{"formula": "SrNi2Si2N", "sg": "I4/mmm", "xc": "r2SCAN", "volume-normalized absorption cross section of a small nanosphere in water (400–700 nm) [μm²/μm³]": 27, "volume-normalized absorption cross section of a small nanosphere in water (700–1350 nm) [μm²/μm³]": 10}
{"formula": "Sr2La3Si7 (strontium lanthanum silicide)", "sg": "P-62m", "xc": "r2SCAN", "volume-normalized absorption cross section of a small nanosphere in water (400–700 nm) [μm²/μm³]": 16, "volume-normalized absorption cross section of a small nanosphere in water (700–1350 nm) [μm²/μm³]": 6.0}
{"formula": "Zr2VPd intermetallic", "sg": "P4/mmm", "xc": "r2SCAN", "volume-normalized absorption cross section of a small nanosphere in water (400–700 nm) [μm²/μm³]": 14, "volume-normalized absorption cross section of a small nanosphere in water (700–1350 nm) [μm²/μm³]": 4.5}
{"formula": "Ca8IrIn2 intermetallic", "sg": "C2/m", "xc": "r2SCAN", "volume-normalized absorption cross section of a small nanosphere in water (400–700 nm) [μm²/μm³]": 29, "volume-normalized absorption cross section of a small nanosphere in water (700–1350 nm) [μm²/μm³]": 6.4}
{"formula": "PdPt2Sn4 intermetallic", "sg": "C2/m", "xc": "r2SCAN", "volume-normalized absorption cross section of a small nanosphere in water (400–700 nm) [μm²/μm³]": 15, "volume-normalized absorption cross section of a small nanosphere in water (700–1350 nm) [μm²/μm³]": 4.3}
{"formula": "Rh2IrZn intermetallic", "sg": "P4/mmm", "xc": "r2SCAN", "volume-normalized absorption cross section of a small nanosphere in water (400–700 nm) [μm²/μm³]": 8.8, "volume-normalized absorption cross section of a small nanosphere in water (700–1350 nm) [μm²/μm³]": 2.6}
{"formula": "CsPd2Hg intermetallic", "sg": "R-3m", "xc": "r2SCAN", "volume-normalized absorption cross section of a small nanosphere in water (400–700 nm) [μm²/μm³]": 28, "volume-normalized absorption cross section of a small nanosphere in water (700–1350 nm) [μm²/μm³]": 7.0}
{"formula": "Ti5Mo3 intermetallic", "sg": "Pmm2", "xc": "r2SCAN", "volume-normalized absorption cross section of a small nanosphere in water (400–700 nm) [μm²/μm³]": 12, "volume-normalized absorption cross section of a small nanosphere in water (700–1350 nm) [μm²/μm³]": 4.5}
{"formula": "BaSn5 intermetallic", "sg": "Immm", "xc": "r2SCAN", "volume-normalized absorption cross section of a small nanosphere in water (400–700 nm) [μm²/μm³]": 12, "volume-normalized absorption cross section of a small nanosphere in water (700–1350 nm) [μm²/μm³]": 3.2}
{"formula": "Ba2Pt3CuGe4 (barium platinum copper germanide)", "sg": "P-4m2", "xc": "r2SCAN", "volume-normalized absorption cross section of a small nanosphere in water (400–700 nm) [μm²/μm³]": 27, "volume-normalized absorption cross section of a small nanosphere in water (700–1350 nm) [μm²/μm³]": 6.2}
{"formula": "Sc6BiP2S3", "sg": "C2/m", "xc": "r2SCAN", "volume-normalized absorption cross section of a small nanosphere in water (400–700 nm) [μm²/μm³]": 15, "volume-normalized absorption cross section of a small nanosphere in water (700–1350 nm) [μm²/μm³]": 14}
{"formula": "NiPd3Se8", "sg": "C2/m", "xc": "r²SCAN+rVV10", "volume-normalized absorption cross section of a small nanosphere in water (400–700 nm) [μm²/μm³]": 15, "volume-normalized absorption cross section of a small nanosphere in water (700–1350 nm) [μm²/μm³]": 4.0}
{"formula": "K2Pd3As", "sg": "R-3m", "xc": "r2SCAN", "volume-normalized absorption cross section of a small nanosphere in water (400–700 nm) [μm²/μm³]": 17, "volume-normalized absorption cross section of a small nanosphere in water (700–1350 nm) [μm²/μm³]": 11}
{"formula": "Y2Rh4Zn2B (yttrium rhodium zinc boride)", "sg": "I4/mmm", "xc": "r2SCAN", "volume-normalized absorption cross section of a small nanosphere in water (400–700 nm) [μm²/μm³]": 16, "volume-normalized absorption cross section of a small nanosphere in water (700–1350 nm) [μm²/μm³]": 6.0}
{"formula": "MgAu5 intermetallic", "sg": "C2/m", "xc": "r2SCAN", "volume-normalized absorption cross section of a small nanosphere in water (400–700 nm) [μm²/μm³]": 28, "volume-normalized absorption cross section of a small nanosphere in water (700–1350 nm) [μm²/μm³]": 1.8}
{"formula": "MgCoRuSn intermetallic", "sg": "F-43m", "xc": "r2SCAN", "volume-normalized absorption cross section of a small nanosphere in water (400–700 nm) [μm²/μm³]": 23, "volume-normalized absorption cross section of a small nanosphere in water (700–1350 nm) [μm²/μm³]": 5.1}
{"formula": "NiSnAs (nickel tin arsenide)", "sg": "P21/c", "xc": "r2SCAN", "volume-normalized absorption cross section of a small nanosphere in water (400–700 nm) [μm²/μm³]": 8.9, "volume-normalized absorption cross section of a small nanosphere in water (700–1350 nm) [μm²/μm³]": 3.0}
{"formula": "Pd6Pt2Ge (palladium platinum germanide)", "sg": "P-1", "xc": "r2SCAN", "volume-normalized absorption cross section of a small nanosphere in water (400–700 nm) [μm²/μm³]": 16, "volume-normalized absorption cross section of a small nanosphere in water (700–1350 nm) [μm²/μm³]": 3.4}
{"formula": "Mn2CoB2 (manganese cobalt boride)", "sg": "Cmmm", "xc": "r2SCAN", "volume-normalized absorption cross section of a small nanosphere in water (400–700 nm) [μm²/μm³]": 15, "volume-normalized absorption cross section of a small nanosphere in water (700–1350 nm) [μm²/μm³]": 5.5}
{"formula": "Y2Rh5InGa2 intermetallic", "sg": "P4/mbm", "xc": "r2SCAN", "volume-normalized absorption cross section of a small nanosphere in water (400–700 nm) [μm²/μm³]": 19, "volume-normalized absorption cross section of a small nanosphere in water (700–1350 nm) [μm²/μm³]": 4.5}
{"formula": "Y4Ir3Ga intermetallic", "sg": "Pmm2", "xc": "r2SCAN", "volume-normalized absorption cross section of a small nanosphere in water (400–700 nm) [μm²/μm³]": 15, "volume-normalized absorption cross section of a small nanosphere in water (700–1350 nm) [μm²/μm³]": 4.2}
{"formula": "BaAl2Si2 (barium aluminum silicide)", "sg": "Pnma", "xc": "r2SCAN", "volume-normalized absorption cross section of a small nanosphere in water (400–700 nm) [μm²/μm³]": 6.6, "volume-normalized absorption cross section of a small nanosphere in water (700–1350 nm) [μm²/μm³]": 1.3}
{"formula": "Zr2PtSi (zirconium platinum silicide)", "sg": "Amm2", "xc": "r2SCAN", "volume-normalized absorption cross section of a small nanosphere in water (400–700 nm) [μm²/μm³]": 16, "volume-normalized absorption cross section of a small nanosphere in water (700–1350 nm) [μm²/μm³]": 5.0}
{"formula": "Yb2Cu2In intermetallic", "sg": "P4/mbm", "xc": "r2SCAN", "volume-normalized absorption cross section of a small nanosphere in water (400–700 nm) [μm²/μm³]": 25, "volume-normalized absorption cross section of a small nanosphere in water (700–1350 nm) [μm²/μm³]": 4.6}
{"formula": "ScHfZn intermetallic", "sg": "I4mm", "xc": "r2SCAN", "volume-normalized absorption cross section of a small nanosphere in water (400–700 nm) [μm²/μm³]": 15, "volume-normalized absorption cross section of a small nanosphere in water (700–1350 nm) [μm²/μm³]": 6.0}
{"formula": "RuIr2 intermetallic", "sg": "P-3m1", "xc": "r2SCAN", "volume-normalized absorption cross section of a small nanosphere in water (400–700 nm) [μm²/μm³]": 6.6, "volume-normalized absorption cross section of a small nanosphere in water (700–1350 nm) [μm²/μm³]": 1.9}
{"formula": "CeAc2CrO6 (cerium actinium chromium oxide)", "sg": "Fm-3m", "xc": "r²SCAN+U", "volume-normalized absorption cross section of a small nanosphere in water (400–700 nm) [μm²/μm³]": 1.5, "volume-normalized absorption cross section of a small nanosphere in water (700–1350 nm) [μm²/μm³]": 0.47}
{"formula": "Y3Pd2Ag3 intermetallic", "sg": "P-62m", "xc": "r2SCAN", "volume-normalized absorption cross section of a small nanosphere in water (400–700 nm) [μm²/μm³]": 26, "volume-normalized absorption cross section of a small nanosphere in water (700–1350 nm) [μm²/μm³]": 6.5}
{"formula": "WCrFeAl intermetallic", "sg": "F-43m", "xc": "r2SCAN", "volume-normalized absorption cross section of a small nanosphere in water (400–700 nm) [μm²/μm³]": 7.5, "volume-normalized absorption cross section of a small nanosphere in water (700–1350 nm) [μm²/μm³]": 3.3}
{"formula": "ZnGa8", "sg": "I4/mmm", "xc": "r2SCAN", "volume-normalized absorption cross section of a small nanosphere in water (400–700 nm) [μm²/μm³]": 1.7, "volume-normalized absorption cross section of a small nanosphere in water (700–1350 nm) [μm²/μm³]": 0.59}
{"formula": "Mg2CuAu3 intermetallic", "sg": "Cmmm", "xc": "r2SCAN", "volume-normalized absorption cross section of a small nanosphere in water (400–700 nm) [μm²/μm³]": 16, "volume-normalized absorption cross section of a small nanosphere in water (700–1350 nm) [μm²/μm³]": 2.3}
{"formula": "Sc2IrAl3", "sg": "R-3m", "xc": "r2SCAN", "volume-normalized absorption cross section of a small nanosphere in water (400–700 nm) [μm²/μm³]": 21, "volume-normalized absorption cross section of a small nanosphere in water (700–1350 nm) [μm²/μm³]": 5.6}